compound & symmetry & case & functional & remark & result \\
\hline
Na2MgSnSe4 & I-4 & at 1 GPa & HISS & - & calculated E$_{g}$ 3.05 eV \\
Cu$_{4}$Ni$_{6}$LuLa & P6/mmm, hexagonal & - & DFT-PBEsol & - & electronic density of states near the Fermi level (within about 0.4 eV) 0.777 states/eV per atom; Hill shear modulus 67.22 GPa; E$_{VRH}$ 175.6 GPa; second-order elastic constant C$_{11}$ 232.3 GPa; second-order elastic constant C$_{12}$ 111.9 GPa; second-order elastic constant C$_{13}$ 96.55 GPa \\
CdAgLaAs$_{2}$ & P3m1, trigonal & - & DFT-PBEsol & - & ΔE$_{f}$ -0.68 eV/atom \\
MgAl2TiO6 & R-3 & - & DFT-PBEsol & doubtful & directional harmonic mean hole mass ⟨1/m$_{h}$*⟩⁻¹ 1.090 m0 \\
ordered Hf$_{0.5}$Zr$_{0.5}$O$_{2}$ & P-4m2, tetragonal & at 5 gigapascals & DFT-PBEsol & - & long-wavelength index of refraction (isotropic average) 2.322; birefringence (n$_{e}$ − n$_{o}$) -0.097 \\
ordered In$_{0.75}$Ga$_{0.25}$As & P-4m2, tetragonal & - & BEEF-vdW & - & average volume per atom 28.7 Å^3/atom \\
PdGe & P213 & - & DFT (r2SCAN) & - & electronic density of states near the Fermi level (within about 0.2 eV) 0.310 states/eV per atom \\
monoclinic HfO$_{2}$ & - & -2.4% axial strain in the [100] direction & DFT (r2SCAN) & - & E(ε) − E(0) 5.166 meV atom⁻¹; tension-positive uniaxial stress -5.630 GPa \\
ordered Al$_{0.5}$In$_{0.5}$F$_{2}$ & C2/c, monoclinic & - & SCAN+rVV10 & doubtful: it includes the strain energy of another functional's geometry & ΔE$_{f}$ -3.24 eV/atom \\
Mg2In2IBr3Cl2 & Fmmm & - & BEEF-vdW & - & ΔE$_{f}$ -1.35 eV/atom \\
GaRu$_{2}$Y$_{3}$ & P4/mmm, tetragonal & - & PET-OMat-S (machine-learned potential) & - & bulk modulus B$_{0}$ 87 GPa \\
ZnAuSc$_{2}$Si$_{2}$ & P-6m2, hexagonal & - & HSEsol & - & average volume per atom 16.9 Å^3/atom \\
MoSe$_{2}$ & Pa-3, cubic & - & DFT-PBEsol & - & average volume per atom 19.8 Å^3/atom \\
K$_{4}$CsClI$_{4}$ & Immm, orthorhombic & - & DFT (r2SCAN) & - & average volume per atom 44.4 Å^3/atom \\
PtLaAsF & P4/nmm, tetragonal & - & vdW-DF3-opt2 & doubtful: it includes the strain energy of another functional's geometry & ΔE$_{f}$ -2.00 eV/atom \\
HfGaAl2 & P4/mmm & - & DFT-PBEsol & - & room-temperature resistivity 9.7 μΩ·cm \\
ordered In$_{0.4}$Al$_{0.6}$N & R-3m, rhombohedral & +1% axial strain in the [11-20] direction & PET-OMAD-S (machine-learned potential) & - & average volume per atom 10.0 Å^3/atom \\
Cu$_{2}$CaSiSe$_{4}$ & I-42m, tetragonal & - & hybrid DFT (HSE06) & - & ΔE$_{f}$ -0.84 eV/atom \\
ScCuSi & P63/mmc & +0.8% biaxial strain in the (0001) plane & DFT (LDA) & - & average volume per atom 15.2 Å^3/atom \\
Al$_{2}$ZnTe$_{4}$ & P-42m, tetragonal & - & DD-RSH-CAM & - & calculated E$_{g}$ 2.33 eV \\
Cd$_{5}$OSe$_{4}$ & I-4m2, tetragonal & - & DFT (LDA) & - & ΔE$_{f}$ -0.60 eV/atom \\
Na2SrI4 & C2/m & - & MS1 & doubtful & directional harmonic mean hole mass ⟨1/m$_{h}$*⟩⁻¹ 2.431 m0 \\
Rh$_{3}$Ge$_{2}$ & P-3m1, trigonal & - & DFT-PBEsol & - & calculated E$_{g}$ 0.00 eV \\
ordered ZnSe$_{0.5}$S$_{0.5}$ & P-4m2, tetragonal & - & DFT (LDA) & doubtful: it includes the strain energy of another functional's geometry & ΔH$_{mix}$ relative to ZnS (F-43m) and ZnSe (F-43m) 9.560 meV atom⁻¹ \\
Ga$_{3}$AlP$_{2}$AsSb & Pmm2, orthorhombic & - & HISS & - & calculated E$_{g}$ 1.52 eV \\
BaWS4 & I41/amd & - & hybrid DFT (HSE06) & - & calculated lowest direct band-gap energy E$_{dir}$ 2.375 eV; directional harmonic mean hole mass ⟨1/m$_{h}$*⟩⁻¹ 2.259 m0; second-order elastic constant C$_{11}$ 38.54 GPa; second-order elastic constant C$_{12}$ 5.00 GPa; second-order elastic constant C$_{13}$ 13.91 GPa; second-order elastic constant C$_{33}$ 79.49 GPa \\
ZrHfSe$_{2}$Te$_{2}$ & Cm, monoclinic & biaxial ε$_{∥}$ = +3%, (100) plane & r2SCAN+D3(BJ) & without LO-TO splitting & highest-frequency Γ mode without LO–TO splitting 213 1/cm \\
VSTe & R-3m, rhombohedral & - & HISS & - & highest spin moment of any atom 1.759 Bohr magnetons \\
GaCu$_{2}$BS$_{4}$ & I-4, tetragonal & - & hybrid DFT (HSE06) & - & average volume per atom 16.5 Å^3/atom \\
AlGaLa & P6$_{3}$/mmc, hexagonal & - & DFT-PBEsol & - & frequency of the lowest Γ-point optical mode (negative values denote imaginary frequencies) 45.53 1/cm; phonon resistivity ρ$_{ph}$ perpendicular to c at T = 300 K 33.86 μΩ·cm; ρ$_{ph}$(300 K) along c 75.33 μΩ·cm; total EPC strength λ 0.489; mean free path l$_{e}$ of conduction electrons at 300 K 4.536 nm \\
PtSnHfSe$_{6}$ & P312, trigonal & - & rVV10 & - & average volume per atom 25.9 Å^3/atom \\
ordered Sn$_{0.5}$Ge$_{0.5}$ & P-6m2, hexagonal & -2% axial strain in the [0001] direction & DFT (LDA) & - & electronic density of states near the Fermi level (within about 0.2 eV) 0.053 states/eV per atom; E(ε) − E(0) 4.203 meV atom⁻¹; tension-positive uniaxial stress -2.410 GPa \\